an antiparallel bilayer of HfS2 in AbC AcB stacking, at -2% biaxial strain, sites lettered from the bottom, anions in capitals by rev-vdW-DF2 (remark: not checked against measurements) -> out-of-plane potential difference (top minus bottom, in vacuum) 66.6 mV, interlayer shear phonon frequency with the layers treated as rigid 13.5 cm⁻¹, LB mode frequency (rigid-layer approximation) 32.1 cm⁻¹, atom-averaged electrostatic potential of the upper layer minus that of the lower layer 55.8 mV
F(ads) on Rh(211) by rev-vdW-DF2 (remark: this method missed its lab check) -> adsorption energy ΔE_ads (exothermic negative) -4.31 eV, ΔE_f [HF(g)/H2(g) reference] -0.42 eV
aqueous cleavage of the Al-N bond of Al(OH)2(H2O)-NHAl(OH)2(H2O) (a cluster model of AlN) by H2O2 (keeping its O-O bond), with 3 extra explicit water molecules and 1 M etchant, route where the new group first attaches to the metal by PBE0-D3(BJ)/SMD//B3LYP-D4 (remark: this method missed its lab check; includes the metal's uptake of water; the metal may hold too few waters; forms with a further bridge, which can be much lower, were left out) -> Gibbs free energy of the product complex relative to the separated reactants at 25 °C -27.8 kJ mol⁻¹
α-cristobalite SiO2(101) with 4.9 single silanols per nm², reaction O-Hf(NEt2)3* + H2S → O-Hf(NEt2)2(SH)* + HNEt2 (co-reactant's ligand exchange; following O-H* + Hf(NEt2)4 → O-Hf(NEt2)3* + HNEt2; the grafted Hf is bonded to one O and one OH of the surface), 1.63 nm² cell by transition-state theory on r2SCAN+rVV10 (remark: this method missed its lab check on barriers; a higher saddle may lie on the way; a lower path may exist) -> log10(k/s⁻¹) from the adsorbed state at 300 °C 6.2, log10(k/s⁻¹) from the adsorbed state at 400 °C 7.2
bare silicon (001) surface with a 2×1 reconstruction, band of the antisymmetric deformation of SiH3 bonded to Si (mixed with the scissor of SiH2 bonded to C and Si; 2 modes per cell) at the reacting site after the step Si2H6(g) → Si2H5* + H* (at the two atoms of one dimer (bare Si and bare C)), slab model with a cell area of 2.4 nm² by r2SCAN+rVV10 (remark: the product may have lower forms) -> relative weight of the specified vibration in the band 76 %
diamond (C), substitutional palladium atom (PdC), q = +1, spin S = 1/2 by r2SCAN (remark: rough, as its spin state depends on the k-points) -> Pd displacement from the ideal lattice site 0.10 angstrom
the reaction TaHBr4* + H* → TaBr4* + H2* on Al3Ta(110) by non-spin-polarized r2SCAN+rVV10//rev-vdW-DF2 (remark: the same calculation in rev-vdW-DF2 missed its lab check; these minima needn't be the lowest) -> forward barrier height from the neighbouring reactant-side minimum to the transition state 1.125 eV, reverse barrier height measured from the first local minimum past the saddle point 1.412 eV
3-hexyne adsorbed on hydroxylated α-Al2O3(0001), with 15.3 bridging OH per nm², coverage 0.73 per nm², intact by r2SCAN+rVV10 -> Q_Bader(adsorbate), net 0.02 e, VL shift upon adsorption 0.03 eV